Computed values

According to PBE, Y<sub>2</sub>ScAlN<sub>4</sub> in #160 (R3m configuration, 10% heteroatomic pairs) (remark: doubtful: it includes the strain energy of another functional's geometry) has an energy relative to the R3m order with 20% unlike pairs of 12.47 meV/atom.
According to PBEsol, YSc<sub>2</sub>Al<sub>2</sub>N<sub>5</sub> in #166 (R3m configuration, 40% heteroatomic pairs) has an energy relative to the R3m order with 20% unlike pairs of -8.150 meV/atom.